Simulation summary

When SrCu3Ge4O12 (Im-3, No. 204) ((001) plane strained biaxially by +2%) is calculated with PBEsol, the computed band gap is 0.55 eV. When ordered SrAuAs0.5Sb0.5 (P-6m2, No. 187) is calculated with MACE-MPA-0 (machine-learned potential), the compression modulus is 49 GPa. When Cu8Al (I4/mmm, No. 139) is calculated with HISS, the cell volume per atom is 12.2 Å^3/atom. When NdAlSi2 (P-3m1) (+0.8% biaxial strain in the (0001) plane) is calculated with PBEsol, the magnetic moment is 0.85 μ_B/atom.